Within HSE06-D3(BJ)//r2SCAN+rVV10, RuO4 adsorbed on α-cristobalite SiO2(101) with 4.9 Cl per nm² (1.63 nm² cell) (remark: not checked against measurements) is found to have an energy of molecular adsorption, with negative values meaning bound of -0.43 eV.

Within optB88-vdW//r2SCAN+rVV10, H2 adsorbed on a full inhibitor layer of HCOOH (bound by HCOOH → CHO2* + ½ H2; 7.4 per nm²) on bare W(110) (1.48 nm² cell) (remark: r2SCAN+rVV10 missed its lab check on layers' densities and losses) is found to have an energy of molecular adsorption, with negative values meaning bound of -0.12 eV.

Within ωB97M-V//r2SCAN+rVV10, (cyclopentadienyl)tris(dimethylamido)hafnium adsorbed on a full inhibitor layer of 1,2,4-triazole (bound by triazole + OH* → C2H2N3* + H2O; 4.2 per nm²) on amorphous HfO₂ with 6.7 OH/nm² (1.19 nm² supercell) (remark: not checked against measurements; one patch of a glass that a learned potential made) is found to have an energy of molecular adsorption, with negative values meaning bound of -1.15 eV.

Within rev-vdW-DF2//r2SCAN+rVV10, WCl5 adsorbed on O-terminated TiN(111) with 1 ML O on the sites of the next N layer and H on 1/3 of the O atoms (0.93 nm² supercell) (remark: not checked against measurements; crowded by its periodic images; includes a surface proton's move; the adsorbed molecule is an ion) is found to have an energy of molecular adsorption, with negative values meaning bound of -1.22 eV.

Within optB88-vdW//r2SCAN+rVV10, tetrakis(dimethylamido)hafnium adsorbed on a full inhibitor layer of aniline (bound by aniline → C6H6N* + ½ H2; 3.7 per nm²) on clean Cu(110) surface (1.08 nm² supercell) (remark: not checked against measurements) is found to have an energy of molecular adsorption, with negative values meaning bound of -1.02 eV.

Within optB88-vdW//r2SCAN+rVV10, methoxo(methyl)bis(methylcyclopentadienyl)hafnium adsorbed on H-covered Ru(0001) (1 ML, fcc sites) (1.01 nm² supercell) (remark: not checked against measurements; crowded by its periodic images) is found to have an energy of molecular adsorption, with negative values meaning bound of -1.00 eV.